Simulation summary

ScN (Fm-3m, cubic), (110) facet, 15.9 Å slab, with a stepped cut in a cell of 4.50 × 6.36 Å, for the Sc atom 0.02 Å below the outermost atom by r²SCAN → net Bader charge 1.82 e, d_min(Sc-N) 2.073 Å
TaN (Fm-3m, cubic), (111) facet, 17.8 Å slab, cut between atomic planes 1.27 Å apart, with Ta outermost on one side and N on the other, reconstructed in a cell of 3.11 × 5.38 Å, on the side cut with Ta outermost, for the N atom 2.12 Å below the outermost atom by r²SCAN (remark: in r2SCAN the structure is unstable, or nearly so, even before it's strained; may depend on the slab's thickness; the slab may have begun to change phase, so it may depend on the thickness; the clean faces are a reconstruction, which may need heat to form; the slab has begun to turn into another phase) → net Bader charge -1.83 e, d_min(N-Ta) 2.144 Å
Cd (P63/mmc, hexagonal), (10-10) facet, 15.4 Å slab, cut between atomic planes 1.71 Å apart, reconstructed in a cell of 2.96 × 11.61 Å, for the Cd atom 0.95 Å below the outermost atom by r²SCAN (remark: may depend on the slab's thickness) → net Bader charge 0.01 e, nearest-neighbour Cd-Cd distance 2.918 Å
LiTaO3 (R3c, rhombohedral), (10-11) facet, LiNbO3-type structure, 16.9 Å slab, with a stepped cut in a cell of 5.47 × 9.09 Å at 86°, on one of the slab's two faces, for the outermost Li atom by r²SCAN (remark: may depend on the slab's thickness; the slab may have begun to change phase, so it may depend on the thickness) → net Bader charge 0.92 e, d_min(Li-O) 1.892 Å
Zn (P63/mmc, hexagonal), (11-20) facet, 15.7 Å slab, with a stepped cut in a cell of 4.52 × 9.84 Å, for the Zn atom 0.81 Å below the outermost atom by r²SCAN (remark: may depend on the slab's thickness) → net Bader charge -0.03 e, nearest-neighbour Zn-Zn distance 2.563 Å